First-principles data

With HSE06, we obtain for RuCo$_2$Cu in No. 119 an electronic density of states near the Fermi level (within about 0.2 eV) of 0.274 states/eV per atom, a spin polarization ratio near the Fermi energy of -18.89 % and a maximum atom-resolved spin moment of 2.248 Bohr magnetons. With r2SCAN+SOC, we obtain for BaPdGe$_3$(100) in No. 107 (9.1 Å film) (remark: doubtful) an electronic density of states near the Fermi level (within about 0.2 eV) of 0.382 states/eV per atom. Calculations on the (101) surface of Hf5MnSb2 in I4/mcm (7.3 Å film) with r2SCAN (remark: doubtful) yield an electronic density of states near the Fermi level (within about 0.2 eV) of 0.758 states/eV per atom, a spin polarization ratio near the Fermi energy of 16.61 % and a maximum atom-resolved spin moment of 1.971 Bohr magnetons. Calculations on D024 TiNi$_3$(0001) (6.2 Å film) with PBEsol yield an electronic density of states near the Fermi level (within about 0.2 eV) of 1.258 states/eV per atom. Calculations on Cr$_5$Fe$_3$(010) in No. 65 (9.9 Å film) with EV93 (remark: doubtful) yield an electronic density of states near the Fermi level (within about 0.2 eV) of 0.889 states/eV per atom, a spin polarization ratio near the Fermi energy of -12.58 % and a maximum atom-resolved spin moment of 2.534 Bohr magnetons. With PBEsol, we obtain for a (10-10) film of MgRh2 (about 13 Å thick) an electronic density of states near the Fermi level (within about 0.2 eV) of 0.869 states/eV per atom. With r2SCAN, we obtain for a (10-10) film of Ti$_2$NiAl$_3$ (about 9 Å thick (on the ordered crystal's own axes)) an electronic density of states near the Fermi level (within about 0.2 eV) of 0.567 states/eV per atom, a spin polarization ratio near the Fermi energy of -15.04 % and a maximum atom-resolved spin moment of 1.042 Bohr magnetons. With SG4, we obtain for TaNiB(001) in No. 63 (9.1 Å film) (remark: doubtful) an electronic density of states near the Fermi level (within about 0.2 eV) of 0.638 states/eV per atom. With HSE06, we obtain for ZrIn$_2$(001) in No. 141 (13.6 Å film) an electronic density of states near the Fermi level (within about 0.2 eV) of 0.302 states/eV per atom. With HSE06, we obtain for D024 TiPt$_3$(0001) in No. 194 (4.5 Å film) an electronic density of states near the Fermi level (within about 0.2 eV) of 0.772 states/eV per atom. Calculations on InAuNiSn(010) in No. 12 (10.3 Å film) with SOGGA yield an electronic density of states near the Fermi level (within about 0.2 eV) of 0.534 states/eV per atom. With HSE06, we obtain for La2SbO2 in I4/mmm an electronic density of states near the Fermi level (within about 0.2 eV) of 0.147 states/eV per atom. Calculations on Pt$_2$GeSn(100) in No. 59 (7.9 Å film) with HSE06 (remark: doubtful) yield an electronic density of states near the Fermi level (within about 0.2 eV) of 0.374 states/eV per atom. With BEEF-vdW, we obtain for a (100) film of Mn$_2$Pt$_5$Zn (about 8 Å thick ({110} on the underlying cubic axes), with Fe for the outermost Mn) an electronic density of states near the Fermi level (within about 0.2 eV) of 0.657 states/eV per atom, a spin polarization ratio near the Fermi energy of -14.31 % and a maximum atom-resolved spin moment of 3.806 Bohr magnetons. Calculations on the (11-20) surface of Mg2Pd3Sn2 in R3m (6.7 Å film) with optPBE-vdW yield an electronic density of states near the Fermi level (within about 0.2 eV) of 0.481 states/eV per atom. Calculations on Ti$_2$PdN(11$\bar{2}$0) in No. 194 (5.9 Å film) with PBEsol yield an electronic density of states near the Fermi level (within about 0.2 eV) of 1.036 states/eV per atom.